Computed values

compound & space group & case & theory & remark & result \\
\hline
HZO & Pc, #7 & Al_Hf–N_O complex, polar orthorhombic phase, Hf and Zr in alternate (001) planes, charge +3, spin 1/2, on the O site with 2 Hf and 1 Zr at a mean 2.11 Å, about C1 symmetry, nucleus: Zr with 7 O at 2.05 to 2.32 Å, 3.11 Å from the atom with the most spin & DD-PBE0 on HSE06 geometries & - & ⁹¹Zr nuclear quadrupole coupling constant (NQCC) -24.3 MHz; local spin population from Voronoi analysis 0.011 electrons \\
monoclinic zirconium dioxide & - & Ta_Zr–H_i complex, charge +1, spin 1/2, about C1 symmetry, nucleus: Zr with 7 O at 2.05 to 2.28 Å, 3.43 Å from the atom with the most spin & PBEsol on HSE06 geometries & not checked against measurements; this charge is never the stable one & ⁹¹Zr nuclear quadrupole coupling constant (NQCC) -24.8 MHz \\